Simulation summary

Compound & System & Method & Remark & Log10 of the forward rate constant in s⁻¹ (200 °C) & Log10 of the forward rate constant in s⁻¹ (300 °C) & Log10 of the forward rate constant in s⁻¹ (400 °C) \\
\hline
reaction Ni(tmeda)Cl2* → Ni(tmeda)Cl* + Cl* on Al/Ni-terminated NiAl(110) precovered with 6.1 Cl per nm² & 1.64 nm² cell, tmeda: tetramethylethylenediamine & harmonic transition-state theory on r2SCAN+rVV10//rev-vdW-DF2 & the same calculation in rev-vdW-DF2 missed its lab check on clean surfaces' barriers; the barrier may be too high, as the path starts above the reactants' lowest state; the layer rearranges into a higher form than its reference, and a lower one may exist; the search may have missed a lower arrangement of the layer; no saddle was found on the path; may be too fast, as any rise to the separated fragments isn't counted; may be bound too weakly, as this method favours another spin & 8.3 & 9.3 & 10.0 \\
IrH(PF$_{3}$)$_{4}$* dissociation to Ir(PF$_{3}$)$_{4}$* + H* on CO/Ir(111) with 5.6 CO species/nm² & slab cell with a surface area of 1.61 nm² & harmonic transition-state theory on RPBE//rev-vdW-DF2 & an adsorbed state may be short-lived; the barrier may be too high, as the path starts above the reactants' lowest state; may be too fast, as any rise to the separated fragments isn't counted; the reactant is unbound in this method, so this means little & -17.8 & -12.5 & -8.8 \\
the reaction Al(N(CH3)2)3* → Al(N(CH3)2)2* + N(CH3)2* on Al/Sc-terminated Al3Sc(111) precovered with 5.4 I per nm² & 2.03 nm² cell & harmonic transition-state theory on optB88-vdW//rev-vdW-DF2 & the same calculation in rev-vdW-DF2 missed its lab check on clean surfaces' barriers; the surface itself rearranges; may be too fast, as any rise to the separated fragments isn't counted & 4.5 & 6.3 & 7.6 \\
H abstraction from Si$_{2}$H$_{6}$* forming SiH$_{3}$SiH$_{2}$* and H* on Mo(110) functionalized with 2.3 acac per nm² & 1.75 nm² cell, acac: acetylacetonate & harmonic transition-state theory on optB88-vdW//rev-vdW-DF2 & the same calculation in rev-vdW-DF2 missed its lab check on clean surfaces' barriers; it may split as it lands; the layer has a lower arrangement that the search missed; further bonds break past the saddle & 13.0 & 13.0 & 13.0 \\